Simulation summary

hafnon (hafnium orthosilicate), defect pair of yttrium at the hafnium position and a hydrogen interstitial, charge state -1, total spin 1/2, approximate point group C1 by DFT-HSE06 (remark: this charge is never the stable one) => integrated spin density summed over all H sites 0.60 electrons, integrated spin density summed over all Hf sites 0.02 electrons, integrated spin density summed over all O sites 0.38 electrons, integrated spin density summed over all Si sites 0.00 electrons, integrated spin density summed over all Y sites 0.00 electrons
monoclinic hafnium dioxide in #14, defect pair of scandium at the hafnium position and a hydrogen interstitial, charge state +1, total spin 1/2, approximate point group C1 by PBEsol on HSE06 geometries => integrated spin density summed over all H sites 0.00 electrons, integrated spin density summed over all Hf sites -0.04 electrons, integrated spin density summed over all O sites 1.05 electrons, integrated spin density summed over all Sc sites -0.01 electrons
periclase (magnesia), defect pair of nitrogen at the oxygen position and a hydrogen interstitial, -1 charge state, S = 1/2, symmetry close to Cs by r2SCAN on HSE06 geometries (remark: this charge is never the stable one) => integrated spin density summed over all H sites 0.49 electrons, integrated spin density summed over all Mg sites 0.03 electrons, integrated spin density summed over all N sites 0.00 electrons, integrated spin density summed over all O sites 0.48 electrons
HfZrO4 in Pc, Sc on Hf's site next to interstitial H, polar orthorhombic phase, Hf and Zr in alternate (001) planes, charge +1, spin 1/2, about C1 symmetry by r2SCAN on HSE06 geometries => integrated spin density summed over all H sites 0.00 electrons, integrated spin density summed over all Hf sites -0.01 electrons, integrated spin density summed over all O sites 1.04 electrons, integrated spin density summed over all Sc sites -0.01 electrons, integrated spin density summed over all Zr sites -0.02 electrons
C-type yttrium(III) oxide, defect pair of silicon at the yttrium position and a hydrogen interstitial, q = +1, S = 1/2, 6-fold coordinated Y site with a mean O–Y distance of 2.28 Å, approximate C1 symmetry by DD-PBE0 on HSE06 geometries (remark: this charge is never the stable one) => integrated spin density summed over all H sites 0.25 electrons, integrated spin density summed over all O sites 0.36 electrons, integrated spin density summed over all Si sites 0.38 electrons, integrated spin density summed over all Y sites 0.02 electrons
rutile titania, defect pair of magnesium at the titanium position and a hydrogen interstitial, charge state 0, total spin 1/2, approximate point group C1 by DFT-HSE06 (remark: this charge is never the stable one) => integrated spin density summed over all H sites 0.00 electrons, integrated spin density summed over all Mg sites 0.00 electrons, integrated spin density summed over all O sites 1.05 electrons, integrated spin density summed over all Ti sites -0.05 electrons